Computed values

## aqueous [Ga(C2H6O2)(H2O)4]³⁺, octahedral, singlet, ligand bound by 2 alcohol OH, protonated at coordinated alcohol O ×2; ligand, in any protonation state: ethylene glycol
B3LYP-D4/C-PCM with no outer waters results
shortest bond length from Ga to the ligand's alcohol OH: 2.008 Å
longest bond length from Ga to the ligand's alcohol OH: 2.020 Å
length of the shortest Ga–OH₂ bond: 1.981 Å
longest Ga–OH2 bond length: 2.000 Å